- Ruddlesden–Popper Nd₂Ti₂O₅S₂, at 300 K: DFT-r2SCAN a-axis κph within one 100 nm crystallite 5.2 W/(m·K), phonon thermal conductivity in the b direction inside one 100 nm grain 5.2 W/(m·K), intragranular κ_lat along the c axis (grain size 100 nm) 1.4 W/(m·K)
- NiSiF6 [R-3], at 600 K: r²SCAN+U a-axis κph within one 100 nm crystallite 3.3 W/(m·K), phonon thermal conductivity in the b direction inside one 100 nm grain 3.3 W/(m·K), intragranular κ_lat along the c axis (grain size 100 nm) 4.3 W/(m·K)
- BaSr2Mn2Si4O14 [C2], at 600 K: r²SCAN+U a-axis κph within one 100 nm crystallite 1.6 W/(m·K), phonon thermal conductivity in the b direction inside one 100 nm grain 1.7 W/(m·K), intragranular κ_lat along the c axis (grain size 100 nm) 1.8 W/(m·K)
- barium platinate [P6₃mc], at 300 K: DFT-r2SCAN a-axis κph within one 100 nm crystallite 1.7 W/(m·K), phonon thermal conductivity in the b direction inside one 100 nm grain 1.7 W/(m·K), intragranular κ_lat along the c axis (grain size 100 nm) 21 W/(m·K)